First-principles data

At the PBEsol on HSE06 geometries level, a Zr-on-Al substitution next to a Zr-on-Al substitution in AlN (charge +1, spin 1/2, about Cs symmetry, nucleus: Al with 4 N at 1.88 to 1.89 Å, 5.33 Å from the atom with the most spin) shows a ²⁷Al quadrupolar coupling constant of 1.42 MHz and a net spin within the atom's Voronoi cell of 0.004 electrons.

At the r2SCAN on HSE06 geometries level, a N-on-O substitution next to an Al vacancy defect in theta-Al2O3 (charge -2, spin 1, on the Al site with 4 O at a mean 1.77 Å and the O site with 3 Al at a mean 1.83 Å, about Cs symmetry, nucleus: Al with 4 O at 1.75 to 1.81 Å, 4.05 Å from the atom with the most spin) shows a ²⁷Al quadrupolar coupling constant of 5.78 MHz and a net spin within the atom's Voronoi cell of 0.005 electrons.